Computed values

the gas-phase reaction [In(NEt2)]2 → 2 In(NEt2) was studied in ωB97M(2)//PBE0-D3(BJ) (remark: not checked against measurements), where its reaction enthalpy for dissociation at 298 K equals 107.7 kJ/mol.